First-principles data

gaseous ReI5, name: rhenium pentaiodide by ωB97M-V//ωB97X-D3(BJ) (remark: not checked against measurements; includes a large, rough spin-orbit shift; spin-contaminated) -> vertical ionization potential 8.40 eV
gaseous MoO2(OEt), name: ethoxodioxomolybdenum by B2GP-PLYP-D3(BJ)//ωB97X-D3(BJ) (remark: not checked against measurements) -> vertical ionization potential 8.45 eV, adiabatic ionization energy (AIE) 8.19 eV, vertical electron affinity (VEA) 1.45 eV, adiabatic electron affinity (EA_a) 1.71 eV, VDE (anion) 1.78 eV
gaseous MoO(NMe2), name: (dimethylamido)oxomolybdenum by ωB97M-V//ωB97X-D3(BJ) (remark: not checked against measurements) -> vertical ionization potential 7.22 eV, adiabatic ionization energy (AIE) 7.11 eV, vertical electron affinity (VEA) 0.76 eV, adiabatic electron affinity (EA_a) 0.85 eV, VDE (anion) 0.87 eV
gaseous Co(CO)3(NO), name: tricarbonyl(nitrosyl)cobalt by r2SCAN-D4//ωB97X-D3(BJ) -> vertical ionization potential 8.84 eV